| Crystal | Symmetry | System | Method | Result |
|---|---|---|---|---|
| (100) TlCuBiCl6 surface | C2, no. 5 | 13.8 Å thick layer | GAM | computed band gap E_g 0.30 eV |
| Sc2CoSiGe | C2/m, no. 12 | - | HSE06 hybrid DFT | DOS near E_F (about ±0.4 eV) 0.423 states/eV per atom |
| (001) ZrTiSn surface | P4/nmm, no. 129 | 7.7 Å thick layer | r²SCAN+SOC | E_vac − E_F 3.59 eV |
| Sr3CuSn3 | P-1 | neutral Sn vacancy (next to 3 Cu), 28-atom cell | GGA-PBEsol | DOS near E_F (about ±0.4 eV) 0.375 states/eV per atom |